Calculated properties

formula; space group; case; functional; remark; result
amorphous Al2O3 with 7.2 OH per nm²; -; reaction O-H* + butanal → O-(butanal·H)*, 1.11 nm² cell; optB88-vdW//r2SCAN+rVV10; "r2SCAN+rVV10 missed its lab check on barriers; one patch of a glass that a learned potential made; other bonds change too; the slab has a lower form"; transition-state energy (relative to the separated reactants) -0.15 eV
dissociative electron ionisation of an isolated Fe(C₂H₄)(CO)₄ molecule into Fe(CO)₄⁺, neutral C₂H₄ and 2 outgoing electrons; -; -; B2GP-PLYP-D3(BJ)//ωB97X-D3(BJ); "not checked against measurements; the double hybrid and the other functionals disagree; a ground state's spin is unsure"; thermochemical threshold energy at 0 K 10.15 eV
phosphosilicate glass with one P to eight Si (modelled as Si32P4O74); -; one CO2 molecule, at one cell's lowest site, centred 2.86 Å from the nearest atom of the undisturbed glass, closest contact C to O 2.83 Å, at rest; r2SCAN+rVV10; the glass is a bond-switching model; "Bader charge of the molecule -0.03 e; longest bond length in the molecule 1.171 Å; largest displacement of an atom of the glass 0.12 Å; strain energy of the glass 0.02 eV"
gaseous HfCp2(NH2)2⁻; -; doublet, anion of: diamidobis(cyclopentadienyl)hafnium; ωB97X-D3(BJ); "more diffuse functions might bind the anion more; the ion is at best metastable"; "shortest Hf-C distance (center to ligand) 2.488 Å; longest Hf-C distance (center to ligand) 2.589 Å; Hf-N distance (center to ligand) 2.165 Å; Cp-Hf-Cp angle 130 degrees; smallest Cp-Hf-N angle 108 degrees; largest Cp-Hf-N angle 109 degrees"
the gas-phase dissociation SiMe2(OEt) → SiMe2 + OEt; -; -; B2GP-PLYP-D3(BJ)//ωB97X-D3(BJ); "not checked against measurements; a structure keeps a stray imaginary mode"; bond dissociation energy at 0 K 3.82 eV
F occupying the oxygen site in amorphous 3:2:1 In-Ga-Zn oxide; -; O site with bonds to Ga (1.85, 1.88 Å) and In (2.20 Å) before defect formation, εF at the CBM, μ = ½E(F₂) and ½E(O₂); HISS; "a learned potential made the glass; not checked against measurements; one site in one model"; "formation energy (charge +1) -0.38 eV; formation energy (charge -1) 1.30 eV"
GaN; -; Co(Ga), overall spin moment 5 μB when the defect charge is +1, 4 μB when it is 0; HISS; this method missed its lab check; "transition level above valence band (+1/0) 0.04 eV; transition level below conduction band (+1/0) 4.02 eV"
AlIr; Pm-3m, No. 221; interstitial P diffusion, highest-lying saddle configuration for diffusion in 3D, phosphorus neighboured by 3 Al and 2 Ir, host aluminum dislodged from lattice sites; r2SCAN; the real crystal is probably full of vacancies, unlike this ideal one; "vibrational energy ħω of P in the fixed host (lower of two modes across the path) 68 meV; vibrational energy ħω of P in the fixed host (higher of two modes across the path) 69 meV"
InGaZnO₄ in a low-density amorphous state at 5.24 g/cm³; -; "O atom (bonded to 2 In and 2 Ga; 2.92 Å from the defect) at an O vacancy holding one H (charge -1; as H on metal; the missing O was bonded to 2 In and 2 Zn; nearest metals Zn at 2.1 Å, In at 2.2 Å, In at 2.3 Å, Zn at 2.3 Å and Ga at 3.4 Å)"; HSE06 on r2SCAN geometries; "such values missed their lab check; a learned potential made the glass; it may ionize in a larger cell; metals trap two of the electrons, and in HSE06 such forms are almost never as stable as charge +1; the sign means little, as η is near 1"; quadrupole coupling C_Q of ¹⁷O -2.76 MHz
clean Mo(110) surface; -; "reaction MoO2Cl2 → MoO2Cl* + Cl* at a full inhibitor layer of N,N-dimethylaniline (bound by PhNMe2 → C8H10N* + ½ H2; 2.0 per nm²), A = 1.54 nm², P = 10 Pa"; transition-state theory on r2SCAN+rVV10; "not checked against measurements; a higher saddle may lie on the way; from a constrained structure, not a true saddle; with estimated vibrations"; "log10 of the prefactor of the reaction from the adsorbed state in s⁻¹ (400 °C) 13.2; log10 of the rate constant of the reaction from the adsorbed state in s⁻¹ (400 °C) 3.6"
chlorine-passivated silicon (001) 2×1 surface having SB steps with rebonded edge atoms; -; reaction SiCl2(g) + Cl* → SiCl3* (insertion in a surface bond) at a surface Si atom that is rebonded to a step, lateral cell area of 4.73 nm²; transition-state theory on HSE06-D3(BJ)//r2SCAN+rVV10; not checked against measurements; "log10 of the rate constant of crossing the barrier in s⁻¹ (from the adsorbed state, 800 °C) 9.5; log10 of the rate constant of crossing the barrier in s⁻¹ (from the adsorbed state, 1000 °C) 10.0"
hydroxylated α-cristobalite SiO₂(101) with 4.9 single silanols per nm²; -; "reaction Hf-O-H* + HfCl4 → Hf-O-HfCl3* + HCl (next cycle's ligand exchange; following O-H* + HfCl4 → O-HfCl3* + HCl and then O-HfCl3* + H2O → O-HfCl2(OH)* + HCl and then O-HfCl2(OH)* + H2O → O-HfCl(OH)2* + HCl and then O-HfCl(OH)2* + H2O → O-Hf(OH)3* + HCl; the grafted Hf is bonded to one O and one OH of the surface), lateral cell area of 1.63 nm²"; transition-state theory on rev-vdW-DF2//r2SCAN+rVV10; "r2SCAN+rVV10 missed its lab check on barriers; a lower path may exist"; "log10 of the rate constant of crossing the barrier in s⁻¹ (from the adsorbed state, 100 °C) -0.9; log10 of the rate constant of crossing the barrier in s⁻¹ (from the adsorbed state, 200 °C) 2.1; log10 of the rate constant of crossing the barrier in s⁻¹ (from the adsorbed state, 300 °C) 4.0; log10 of the rate constant of crossing the barrier in s⁻¹ (from the adsorbed state, 400 °C) 5.4"
zinc-blende Si₀.₅Ge₀.₅; F-43m, No. 216; Siᵢ, atomically ordered alloy, Q = +1, spin state S = 1/2, point symmetry ≈ C1; r2SCAN on HSE06 geometries; "this charge is never the stable one; sensitive to the k-mesh"; "net spin on all the Ge atoms 0.35 electrons; net spin on all the Si atoms 0.65 electrons"
baddeleyite-type HfO₂; -; Rh(Hf), total magnetic moment 1 μB for q = -2 and 0 μB for q = -3, metastable configuration at q = -2; HISS + one-dimensional multiphonon theory with HSE06 coupling; "depends on where the coupling is taken; such values missed their lab check badly, and real capture can be far faster"; direct multiphonon capture cross-section at 300 K (electron capture at charge -2) 6.1e-23 cm²
O-site Cl dopant in a-In₂O₃; -; EF at the CBM, chemical potentials referenced to ½Cl₂ and ½O₂; HISS; "a learned potential made the glass; not checked against measurements; some sites trap no further electrons"; standard deviation over sites of the formation energy (charge +1) 0.54 eV
AlSb; F-43m; Na on Al's site, with the pure elements as reservoirs; HSE06; not checked against measurements; "formation energy with Fermi level in mid gap 1.63 eV; most stable charge with Fermi level in mid gap -2 e; formation energy with Fermi level at valence band top (charge 0) 2.32 eV; formation energy with Fermi level at valence band top (charge -1) 2.67 eV; formation energy with Fermi level at valence band top (charge -2) 3.39 eV"
Cl on S's site in free-standing monolayer MoS2 (2H) under 2% biaxial compression; -; -; HSE06; -; "most stable charge with Fermi level in mid gap 1 e; highest stable charge 1 e; lowest stable charge -1 e"
CHCHCCHCH adsorbate on (021)-oriented C49 TiSi₂ terminated by its Si plane (lattice constants a < c < b); -; -; r2SCAN+rVV10//rev-vdW-DF2; the same calculation in rev-vdW-DF2 missed its lab check; formation energy (against CH4(g) and H2(g)) 5.23 eV
CrB-type NiB; -; -; rev-vdW-DF2; -; "shortest B-B distance 1.783 Å; shortest B-Ni distance 2.095 Å; shortest Ni-Ni distance 2.577 Å"
Mo native oxide, modeled as a-MoO₃ with 4.1 OH/nm²; -; "reaction [C6H5N]H* + Hf(NMe2)4 → [C6H5N]Hf(NMe2)3* + HNMe2 (Hf(NMe2)4 = tetrakis(dimethylamido)hafnium) at a full inhibitor layer of aniline (bound by aniline + OH* → C6H6N* + H2O; 2.7 per nm²), less one molecule per cell,, slab cell with a surface area of 1.46 nm²"; rev-vdW-DF2//r2SCAN+rVV10; "not checked against measurements; one patch of a glass that a learned potential made"; "reaction energy (from the separated reactants to the adsorbed products) -1.27 eV; reaction energy (from the separated reactants to the separated products) -0.68 eV"
single Mo atom adsorbed on the Cu(111) surface at 1/4 ML S coverage; -; -; RPBE; "not checked against measurements; the added element's arrangement is assumed"; hopping diffusion barrier in the easiest direction 1.577 eV
two-atom system of uncharged Se and Bi in free space; -; lowest electronic state found, head-on collision, vs. center-of-mass energy; scalar-relativistic MP2; not checked against measurements; distance of closest approach (at 300 eV) 0.960 Å
bare (10-10) surface of wurtzite ZnO; -; ligand transfer O* + SiF4 → O-SiF3* + F*, which hands F to a top Zn atom (originally bonded to 3 O), A = 1.34 nm² per surface cell; r2SCAN+rVV10; -; "zero-point correction to the adsorption energy before reaction 0.03 eV; zero-point correction to the reaction energy (from the separated reactants to the product) 0.01 eV"
amorphous In-Ga-Zn oxide (In:Ga:Zn = 2:1:1); -; "O atom (bonded to 4 In; 3.76 Å from the defect) at interstitial H (charge +1; as a hydroxyl; nearest metals Zn at 2.5 Å, In at 2.7 Å, In at 2.8 Å, In at 3.2 Å and In at 3.2 Å)"; LAK on r2SCAN geometries; "such values missed their lab check; a learned potential made the glass"; quadrupole coupling C_Q of ¹⁷O 3.37 MHz
a-In–Ga–Zn–O with cation ratio In:Ga:Zn = 1:3:6; -; Ga atom (bonded to 4 O at 1.81 to 1.95 Å), quenched structure 4, no defects; LAK on r2SCAN geometries; "such values missed their lab check; a learned potential made the glass"; quadrupole coupling C_Q of ⁷¹Ga 24.7 MHz
Ga₂O₃ cluster model Ga(OH)₂(H₂O)-OGa(OH)₂(H₂O) in the intermediate state of its Ga–O bond-breaking reaction with H₂SO₄ in water; -; "3 further explicit waters, etchant at 1 mol/L, its parts already together, a path on which the metal first binds the new group; at this point: with the bond whole and a new group other than water on the metal"; ωB97M-V/SMD//B3LYP-D4; -; "Ga-O Wiberg bond order (bond to the leaving group) 0.49; intrinsic atomic orbital charge on the central Ga 1.35 e; intrinsic atomic orbital charge on the leaving O -0.81 e"
polar orthorhombic (Pca21) HfO2 with Y on 12.5% of the cation sites and compensating vacancies on 3.12% of the O sites, with the dopants filling adjacent cation planes in turn, normal to the polar phase's c axis; -; stress-free, Hf28Y4O62 cell, single domain, axis 1 the long one and 3 along the polarization as counted from fluorite; r2SCAN; "not checked against measurements; a more distorted form of the stress-free polar phase is lower"; "piezoelectric constant d33 -1.4 pm/V; piezoelectric constant d31 -2.7 pm/V; piezoelectric constant d32 -1.3 pm/V; piezoelectric constant d15 -1.2 pm/V; piezoelectric constant d24 6.6 pm/V; piezoelectric constant d33,f of a clamped film (along c) -2.56 pm/V"
β-Si₃N₄ (0001) facet functionalized with NH₂ at 6.0/nm² and NH at 6.0/nm²; -; "Cl atom (in Cl4Mo; bonded to Mo; one of 4 alike) of the adsorbed product of the step N-H* + MoCl5 → N-MoCl4* + HCl, adsorption density 0.67 nm⁻²"; r2SCAN ΔSCF on r2SCAN+rVV10 geometries; "its lab check passed, but had no case like this; the product may have lower forms"; core-level Cl 2p3/2 binding energy (from the vacuum level of the adsorbate-free surface, calibrated to one measured line) 201.73 eV
CH₂CH(ads) → CH₂C(ads) + H(ads) on the Rh(211) surface; -; -; RPBE//rev-vdW-DF2; -; activation barrier from the adsorbed reactant 0.64 eV
AlRh; Pm-3m, No. 221; bound F–vacancy pair, with the vacancy on the Rh site,, F coordination: 2 Al, incl. E_f(V_Rh) vs. elemental Rh, F source: HF, H₂ released; r2SCAN; not checked against measurements; "solution energy (without zero-point energy) 2.90 eV; solution energy (with zero-point energy) 2.82 eV"
Gd,Sc-codoped polar orthorhombic (Pca2_1) ZrO₂ with Gd on 3.12% and Sc on 3.12% of the cation sites and compensating vacancies on 1.56% of the O sites; -; unstressed, disorder represented by a single Zr₃₀GdScO₆₃ quasirandom cell; r2SCAN+rVV10; -; "mean static permittivity (at fixed strain) 24.9; static permittivity along the long axis a (at fixed strain) 21.1; static permittivity along b (at fixed strain) 26.3; static permittivity along the polar axis c (at fixed strain) 27.4"
Ga₂Hf; I4₁/amd, No. 141; r2SCAN-relaxed structure; r2SCAN + Boltzmann transport with a constant relaxation time; "this method missed its lab check on Hall coefficients for a constant mean free path; a component's sign depends on the scattering that is assumed"; "ordinary weak-field Hall coefficient at 295 K (negative if electron-like) (field along a) 1.52 ×10⁻¹⁰ m³/C; ordinary weak-field Hall coefficient at 295 K (negative if electron-like) (field along c) -0.095 ×10⁻¹⁰ m³/C; ordinary weak-field Hall coefficient at 295 K (negative if electron-like) (averaged over directions) 0.981 ×10⁻¹⁰ m³/C"